fluorinated m-HfO$_{2}$(-111) slab with 18.3 F atoms per nm² of surface, surface Hf atom (bonded to 4 F and 4 O; 2.2 Å below the adsorbate-free surface's top heavy atom) beside intact adsorbed WF6, surface coverage 0.76 nm⁻²
functional: HSE06 ΔSCF on r2SCAN+rVV10 geometries
remark: its lab check passed, but had no case like this; the surface is metastable, as it has a lower form; its calibration, in a metal, may not carry over; a bond of the surface opens; less sure for a transition metal in a compound
binding energy E$_{b}$ of the hafnium 4f7/2 level with respect to the vacuum level of the surface without adsorbates (calibrated to one measured line): 24.95 eV

HZO [Pc], hydrogen-tantalum pair ($\mathrm{H_{i}}$–$\mathrm{Ta_{Hf}}$), net magnetization 0 μB (q = +2), 1 μB (q = +1)
functional: DD-r2SCAN
remark: one charge is never the lowest (negative U); the pair isn't bound at some charges; from an extrapolated curve; such barriers missed their lab check, and real ones can be far lower
classical electron capture barrier at charge +2 from the configuration coordinate diagram: 0.12 eV

niobium trialuminide [I4/mmm], magnesium incorporated on the aluminum sublattice ($\mathrm{Mg_{Al}}$), most favorable crystallographically distinct site, rich conditions limited only by the pure elements or spontaneous vacancies, no other intermetallics or compounds included
functional: r2SCAN
remark: not checked against measurements
heat of solution of bulk magnesium at the Nb-rich limit: 0.27 eV
heat of solution of bulk magnesium at the Al-rich limit: 0.92 eV

the reaction Mo(CH2CHCHCH2)3* + O* → Mo(CH2CHCHCH2)2* + CH2CHCH(CH2)O* on Mo(110) precovered with 9.1 O per nm², 1.75 nm² cell
functional: harmonic transition-state theory on RPBE//rev-vdW-DF2
remark: the barrier may be too high, as the path starts above the reactants' lowest state; the layer rearranges into a higher form than its reference, and a lower one may exist; only an estimate, as no saddle converged; may be too fast, as any rise to the separated fragments isn't counted
log10 of the forward rate coefficient in s⁻¹ per surface site at 200 °C, for unit coverages of the reactants: -19.2
log10 of the forward rate coefficient in s⁻¹ per surface site at 300 °C, for unit coverages of the reactants: -13.1
log10 of the forward rate coefficient in s⁻¹ per surface site at 400 °C, for unit coverages of the reactants: -8.9

rearranged form of amorphous SiO2 with OH, then modified (added HCl: 1.4 per nm²), recoil ejection of H2O from the surface, kick along the outward normal to the group H2O as a whole, which has no covalent bonds to the surface and whose O lies 2.30 Å below the highest atom, 1.45 nm² cell at 0 K, one trajectory after a recoil of 1.096 eV
functional: r2SCAN molecular dynamics
remark: may be off, as the trajectory didn't conserve energy well; a learned potential made the glass
rise in potential energy 128.91 fs into the simulation: 0.73 eV
rise in potential energy 155.91 fs into the simulation: 0.81 eV

Ga_Si point defect close to the interface of amorphous SiO$_{2}$ on amorphous InGaZnO$_{4}$, 5.7 Å into the amorphous SiO2 from interface 1, at a site bonded to 4 O, Fermi level at the VBM of amorphous InGaZnO4, against α-Ga and Si
functional: HSE06
remark: one site in one model; a hybrid's energy for a metal is a doubtful reference; not checked against measurements
defect formation energy in charge state +1: 6.38 eV
defect formation energy in charge state 0: 6.42 eV
defect formation energy in charge state -1: 7.13 eV

FE Hf$_{0.5}$Zr$_{0.5}$O$_{2}$(001) (Pca2_1) between (001)-oriented copper plates with no voltage across them, single-domain ordered-alloy film of 8 cation layers, abrupt interfaces, fcc-Cu coherently strained to the film, cubic fluorite as the polarization reference
functional: HSE06 band edges on the r2SCAN+rVV10 line-up
remark: this method missed its lab check
Φ$_{n}$ (P pointing away from the interface): 2.19 eV
n-type Schottky barrier with polarisation pointing towards the interface: 2.54 eV
hole barrier Φ$_{h}$ at the interface with negative bound polarization charge: 3.57 eV
hole SBH at the interface on the head side of the polarization vector: 3.21 eV

amorphous ternary oxide containing indium and zinc in a mole ratio of 5 to 1, In atom (with a share of the trapped electrons; neighbours O at 2.13, 2.14 and 2.15 Å; nearest metal Zn at 2.65 Å; 4.02 Å from the defect) at interstitial H (charge -1; as a hydroxyl; nearest metals In at 2.5 Å, In at 2.6 Å, In at 2.6 Å, In at 2.8 Å and In at 2.9 Å)
functional: LAK ΔSCF on r2SCAN geometries
remark: not checked against measurements; a learned potential made the glass; it may ionize in a larger cell; metals trap two of the electrons, and in HSE06 such forms are almost never as stable as charge +1; without the cell's charged background, about 0.2 eV higher per unit of positive charge
core-electron binding energy shift ΔCEBE of In 3d from the In mean in the defect-free film: -0.74 eV

zirconium diboride [P6/mmm], antimony hopping between interstitial positions
functional: RPBE on r2SCAN geometries
remark: not checked against measurements
migration energy in the (001) plane: 3.07 eV
upper limit on the migration energy for diffusion in all three dimensions: 5.78 eV
ΔE (true interstitial − most stable form, on a host atom's site): 3.37 eV
activation energy for migration as a true interstitial, with no stop on a host atom's site: 2.78 eV

the reaction Ni(CH2CHCH2)2* → Ni(CH2CHCH2)* + CH2CHCH2* on Ni/Si-terminated NiSi(111) precovered with 5.2 Cl per nm², 1.16 nm² cell
functional: r2SCAN+rVV10//rev-vdW-DF2
remark: the same calculation in rev-vdW-DF2 missed its lab check on clean surfaces' barriers; the layer rearranges into a higher form than its reference, and a lower one may exist; the search may have missed a lower arrangement of the layer
activation energy from the adsorbed reactant: 0.17 eV
transition-state level on the energy profile, with the gas-phase reactant as zero: -1.78 eV

amorphous ternary oxide containing gallium and zinc in a mole ratio of 1 to 5, O atom (bonded to 1 Ga and 3 Zn; 2.79 Å from the defect) at an O vacancy (charge 0; the missing O was bonded to 4 Zn; nearest metals Zn at 1.5 Å, Zn at 1.7 Å, Zn at 2.4 Å, Zn at 2.9 Å and Zn at 3.0 Å)
functional: r2SCAN
remark: such values missed their lab check; a learned potential made the glass; includes a lasting rearrangement of the glass
nuclear quadrupole coupling constant C_Q of ¹⁷O: -1.53 MHz
quadrupolar asymmetry: 0.73

amorphous Ga-Zn oxide (Ga:Zn = 1:1), 11 non-hydroxyl O atoms (those within 4 Å of the defect) at interstitial H (charge -1; as a hydroxyl; nearest metals Ga at 2.3 Å, Zn at 2.4 Å, Zn at 2.6 Å, Zn at 2.7 Å and Zn at 2.9 Å)
functional: r2SCAN
remark: not checked against measurements; a learned potential made the glass; metals trap two of the electrons; without the cell's charged background, about 0.2 eV higher per unit of positive charge
mean O 1s ΔBE (initial state, same atoms, defective minus defect-free): -0.02 eV